Calculated properties

Task: estimate the B2GP-PLYP-D3(BJ)//ωB97X-D3(BJ) result for gas-phase RhI(CO)2 fragmentation yielding RhI(CO) and CO (remark: not checked against measurements; a ground state's spin is unsure).
Answer: bond dissociation energy (BDE) at 0 K 2.20 eV

Task: estimate the r2SCAN with semicore states result for a Zn atom (bonded to 5 O at 1.95 to 2.30 Å) in amorphous InGaZnO4 of low density (5.53 g/cm³) (defect-free, quenched sample 7) (remark: such values missed their lab check; a learned potential made the glass).
Answer: zinc-67 quadrupolar coupling C_Q 25.5 MHz

Task: estimate the transition-state theory on RPBE//r2SCAN+rVV10 result for the reaction O-Si(nPr)Cl2* + H2O → O-Si(nPr)Cl(OH)* + HCl (co-reactant's ligand exchange; following O-H* + Si(nPr)Cl3 → O-Si(nPr)Cl2* + HCl; the grafted Si is bonded to one O of the surface) on amorphous SiO2 with 4.1 OH/nm² (surface cell area 1.45 nm²) (remark: r2SCAN+rVV10 missed its lab check on barriers; a lower path may exist; one patch of a glass that a learned potential made).
Answer: log10 of the number of barrier crossings per second per free site from the gas at 1 Torr, 100 °C -11.2, log10 of the number of barrier crossings per second per free site from the gas at 1 Torr, 200 °C -8.6, log10 of the number of barrier crossings per second per free site from the gas at 1 Torr, 300 °C -6.9 and log10 of the number of barrier crossings per second per free site from the gas at 1 Torr, 400 °C -5.7

Task: estimate the DFT-HSE06 result for interstitial Ta in monoclinic HfO2 [P21/c] (net spin 1 μB at charge +2 and 0 μB at charge +1) (remark: such energies were too low in their lab check).
Answer: vertical emission energy for radiative electron capture at charge state +2 0.86 eV and E_opt (vertical), electron photoionization to the conduction band from charge +1 2.36 eV

Task: estimate the rev-vdW-DF2 result for SiF3I* → SiF2I* + F* on Ru/Si-terminated RuSi(110) with the CsCl structure (remark: this method missed its lab check; only an estimate, as no saddle converged).
Answer: forward activation barrier from the adsorbed reactant 1.00 eV and transition-state energy relative to the gas-phase reactant 0.47 eV

Q: What does LAK + Landauer transport give for the Σ41 (910)[001] symmetric tilt grain boundary in fcc Ir (remark: the same calculation in r2SCAN missed its lab check)?
A: The specific resistance (resistance × area) is 0.401 fΩ m², the R̄ is 44.5 % and the Landauer conductance divided by cross-sectional area is 1.110 ×10¹⁵ S/m².

Q: What does RPBE//rev-vdW-DF2 give for the reaction CCH2CH2CCCHCHC* + O* → CCHCH2CCCHCHC* + OH* on the Ru(0001) surface?
A: The activation barrier with respect to the separately adsorbed reactants is 1.75 eV.

Task: estimate the r2SCAN-D4//ωB97X-D3(BJ) result for gas-phase Si2H5(NiPr2) fragmentation yielding SiH2(NiPr2) and SiH3 (parent molecule: (diisopropylamino)disilane) (remark: not checked against measurements).
Answer: bond dissociation energy (BDE) at 0 K 2.88 eV

Q: What does r2SCAN on r2SCAN+rVV10 geometries give for a surface Mo atom (bonded to 10 Mo, and to Si of the adsorbate; level with the adsorbate-free surface's top heavy atom) beside reacted SiF4 (split into F3Si (on Mo) and F (on Mo)) on clean Mo(110) surface (surface concentration Γ = 0.89 nm⁻²) (remark: other products may be lower)?
A: The atoms-in-molecules (AIM) charge on Mo in the ground state is 0.02 e and the Bader charge on Mo in the core-hole state, including the charge of the hole is -0.47 e.

Task: estimate the rev-vdW-DF2 result for CH2C(O)CHC(CH)O adsorbed on Rh(111) with an O precoverage of 6.0 nm⁻² (1.01 nm² surface supercell).
Answer: net atoms-in-molecules (AIM) charge of the adsorbate -0.49 e, adsorbate-induced work function change 0.10 eV and top harmonic vibrational frequency of the adsorbed species 3090 cm-1

Q: What does rev-vdW-DF2 give for the band of the Mo-Cl stretch of Cl bonded to Mo (mixed with the wag of NH2 bonded to Si; 2 modes per cell) at the reacting site after the step N-H* + MoO2Cl2 → N-MoO2Cl* + HCl on NH2/H-terminated Si(100)-(2×1) (one of each per dimer, all NH2 on the same side of the dimer row) (1.2 nm² supercell) (remark: the product may have lower forms)?
A: The d_avg of the bonds involved in the stretching mode is 2.287 angstrom.

Q: What does ωB97X-D3(BJ) give for gaseous Sn(iPr)(NMe2) (name: (dimethylamido)(isopropyl)tin)?
A: The energy of zero-point vibrations is 4.775 eV.

Task: estimate the r2SCAN+rVV10 result for the etch step (*N)2(*NH)SiF + HCl(g) + NH3(g) → (*N)2SiClF···*NH2 + NH3(g) (HCl adding across the Si-N back bond (to *NH), with NH3 as the proton's relay) on β-Si3N4(0001) with 6.0 NH2 and 6.0 NH per nm² (1.50 nm² cell).
Answer: vacuum-referenced highest occupied eigenvalue of the slab prior to the step -4.42 eV, slab LUMO energy vs. vacuum before the reaction step -0.56 eV, E_HOMO − E_vac of the slab (after the step, any gaseous product desorbed) -4.64 eV and vacuum-referenced energy of the slab's lowest unoccupied state after reaction and desorption of any volatile product -0.72 eV

Task: estimate the r2SCAN + T-matrix and Boltzmann transport result for Al on Ga's site in alpha-Ga2O3 [R-3c] (neutral, 1e20 defects/cm³) (remark: this method missed its lab check).
Answer: average rate of phonon scattering by defects at 1.5 THz from bond-stiffness changes alone 0.022 ns⁻¹, average rate of phonon scattering by defects at 2 THz from bond-stiffness changes alone 0.10 ns⁻¹, average rate of phonon scattering by defects at 3 THz from bond-stiffness changes alone 1.1 ns⁻¹, average rate of phonon scattering by defects at 4 THz from bond-stiffness changes alone 7.2 ns⁻¹, average rate of phonon scattering by defects at 6 THz from bond-stiffness changes alone 5.3 ns⁻¹ and average rate of phonon scattering by defects at 8 THz from bond-stiffness changes alone 6.2 ns⁻¹

Q: What does PBE0-D3(BJ) give for the gas-phase reaction CuCp(N2) → CuCp + N2?
A: The initial-state Cu-N bond length for the ligand that is lost is 1.784 angstrom, the overall Wiberg-Mayer bond order between the leaving ligand and the rest of the complex is 0.50, the relaxed stretching force constant of the bond being broken is 228 N/m, the net charge on the dissociating ligand in the undissociated reactant from Bader analysis is -0.15 e and the electronic dissociation energy to unrelaxed fragments is 126 kJ mol⁻¹.

Q: What does ωB97M-V/SMD//B3LYP-D4 give for aqueous H2O2/F⁻ oxidation of the Si-Ge bond in a Si(GeH3)(OH)2-GeH3 cluster representing SiGe (multi-step oxidation pathway, 3 extra explicit waters, 1 mol L⁻¹ pre-associated etchant) (remark: this method missed its lab check; the vibrations don't confirm a saddle)?
A: The Gibbs free energy of TS2 (Si–Ge bond cleavage) relative to the separated reactants at 25 °C is 20.3 kJ mol⁻¹.

Task: estimate the LC-ωPBE-D3(BJ)/SMD//B3LYP-D4 result for Si–O bond breaking mediated by two HF in the SiO2 model compound Si(OH)2F-OSiH3 in water (3 additional explicit water molecules, 1 M preassociated etchant, associative pathway) (remark: this method missed its lab check; the change with temperature is unreliable).
Answer: log₁₀(k_TST/s⁻¹) per bond (80 °C, [preassociated etchant] = 1 M) 3.4

Task: estimate the r2SCAN-D4/SMD//B3LYP-D4 result for the Si(GeH3)(SiH3)(OH)-H + H2O2 reaction (aqueous Si-H oxidation, cluster model of SiGe) (3 extra explicit H2O, [etchant] = 1 M, multistep oxidation pathway) (remark: this method missed its lab check; the change with temperature is unreliable).
Answer: log10 k (Eyring, per bond, k in s⁻¹, 80 °C, 1 M etchant) 0.7

Task: estimate the rev-vdW-DF2 result for substitutional S on one Si site 4.5 Å below the Si-terminated CoSi2(111) surface.
Answer: vertical offset of S above the highest atoms of the clean substrate -4.56 angstrom, displacement Δr of S from its nominal lattice site 0.02 angstrom, shortest d(S–Co) 2.23 angstrom, AIM atomic charge q_S -0.57 e and maximum host-atom displacement 0.10 angstrom

Q: What does LDA on r2SCAN+rVV10 geometries give for a Pca2_1 Hf0.5Zr0.5O2 (010) slab in vacuum (6 cation layers) (clean slab, c as the polar axis, Hf layers alternating with Zr layers) (remark: not checked against measurements)?
A: The surface formation energy (mean of both faces) is 2.02 J/m^2, the E − E(bulk monoclinic P21/c) is 602.7 meV per cation, the energy of the parent bulk crystal relative to the bulk monoclinic (P21/c) phase is 43.3 meV per cation and the abs(E_vac(top face) − E_vac(bottom face)) is 0.00 eV.

Q: What does PBEsol + Boltzmann transport with a constant mean free path give for AlY3C3 [Pmma] (structure optimized with r2SCAN, axes chosen so that c > a > b) (remark: the same calculation in r2SCAN missed its lab check; without dispersion, so weakly bound layers or chains may lie too far apart; the mean Hall coefficient's sign depends on the scattering that is assumed; so anisotropic that a polycrystal's value can lie far from the mean)?
A: The ordinary R_H (B ∥ a, B → 0, 295 K) is 4.98 ×10⁻¹⁰ m³/C, the weak-field ordinary Hall coefficient at 295 K with the magnetic field along the b axis is -4.38 ×10⁻¹⁰ m³/C, the low-field ordinary Hall coefficient R_H at 295 K for B ∥ c is 2.12 ×10⁻¹⁰ m³/C and the ordinary Hall coefficient R_0 in the weak-field limit at 295 K, averaged over directions (negative for electron-like carriers) is 0.909 ×10⁻¹⁰ m³/C.

Task: estimate the DFT-HSE06 result for a vacancy of Si in HfSiO4 [I41/amd] (net spin 1 μB at charge -3 and 0 μB at charge -4, in a metastable form at charge -3) (remark: one charge is never the lowest (negative U); an unsure charge correction; such values missed their lab check).
Answer: free-to-bound emission linewidth at 0 K (electron capture in charge state -3) 0.61 eV and 0 K emission peak width (FWHM) for capture of a VBM hole by the -4 charge state 0.44 eV

Task: estimate the DFT-r2SCAN result for an added Cu atom in a-SiCN:H (H content 39 at.%) (defect charge 0, ensemble average over cells) (remark: the glass is a bond-switching model).
Answer: Bader charge on the copper (Cu) atom at the migration transition state 0.22 e, saddle-point net spin moment for migration 1 μ_B, nearest-neighbour distance of Cu at the migration saddle point 1.78 angstrom and distortion energy of the amorphous matrix at the saddle point for migration 0.85 eV

Task: estimate the rev-vdW-DF2 result for the reaction Ni(iPr-amd)2* → Ni(CH3CH(CH3)NC(CH2)NCH(CH3)CH3)(iPr-amd)* + H* on Ni/Si-terminated NiSi(111) (iPr-amd: N,N'-diisopropylacetamidinate) (remark: this method puts whole depositions too far uphill).
Answer: reaction energy with each species adsorbed separately -1.17 eV